Computed values

compound  space group  method  minimum N–H interatomic distance [angstrom]  minimum H–C interatomic distance [angstrom]  minimum N–Mn interatomic distance [angstrom]  minimum Ga–S interatomic distance [angstrom]
C4H16Ga2MnN4S4  C2/c  r2SCAN+rVV10  1.02  1.09  2.25  2.28